Crystal & System & Method & Remark & Result \\
\hline
an isolated pair of neutral O and Mg atoms & lowest electronic state found, head-on collision, by centre-of-mass energy & scalar-relativistic Hartree-Fock & not checked against measurements & r$_{min}$(E = 1 eV) 1.442 Å; r$_{min}$(E = 3 eV) 1.349 Å; r$_{min}$(E = 10 eV) 1.180 Å; r$_{min}$(E = 30 eV) 0.975 Å; r$_{min}$(E = 100 eV) 0.678 Å; r$_{min}$(E = 300 eV) 0.4777 Å \\
pair of neutral Ge and Zr atoms in vacuum & energies in the center-of-mass system, collision at zero impact parameter, lowest state found & scalar-relativistic CCSD(T) & not checked against measurements & r$_{min}$(E = 3000 eV) 0.4356 Å \\
an isolated pair of neutral Cu and Ge atoms & lowest electronic state found, head-on collision, by centre-of-mass energy & scalar-relativistic ωB97M-V & not checked against measurements & r$_{min}$(E = 1 eV) 1.720 Å; r$_{min}$(E = 3 eV) 1.627 Å; r$_{min}$(E = 10 eV) 1.448 Å; r$_{min}$(E = 30 eV) 1.234 Å; r$_{min}$(E = 100 eV) 0.996 Å; r$_{min}$(E = 300 eV) 0.785 Å \\
pair of neutral V and Pt atoms in vacuum & energies in the center-of-mass system, collision at zero impact parameter, lowest state found & scalar-relativistic MP2 & not checked against measurements; lacks spin-orbit coupling, which matters here & r$_{min}$(E = 30 eV) 1.283 Å; r$_{min}$(E = 100 eV) 1.065 Å \\
an isolated pair of neutral Br and Nb atoms & lowest electronic state found, head-on collision, by centre-of-mass energy & scalar-relativistic ωB97M-V & not checked against measurements & r$_{min}$(E = 1 eV) 1.856 Å; r$_{min}$(E = 3 eV) 1.784 Å; r$_{min}$(E = 10 eV) 1.630 Å; r$_{min}$(E = 30 eV) 1.419 Å; r$_{min}$(E = 100 eV) 1.144 Å; r$_{min}$(E = 300 eV) 0.882 Å \\
pair of neutral In and Pb atoms in vacuum & energies in the center-of-mass system, collision at zero impact parameter, lowest state found & scalar-relativistic PBE0 & not checked against measurements & r$_{min}$(E = 300 eV) 1.034 Å; r$_{min}$(E = 1000 eV) 0.773 Å; r$_{min}$(E = 3000 eV) 0.568 Å \\
pair of neutral Ti and Pd atoms in vacuum & energies in the center-of-mass system, collision at zero impact parameter, lowest state found & scalar-relativistic CCSD(T) & not checked against measurements & r$_{min}$(E = 1000 eV) 0.596 Å; r$_{min}$(E = 3000 eV) 0.4099 Å \\
an isolated pair of neutral K and Ta atoms & lowest electronic state found, head-on collision, by centre-of-mass energy & scalar-relativistic CCSD(T) & not checked against measurements; lacks spin-orbit coupling, which matters here; less sure, as one determinant describes the pair poorly & r$_{min}$(E = 1 eV) 2.318 Å; r$_{min}$(E = 3 eV) 2.010 Å \\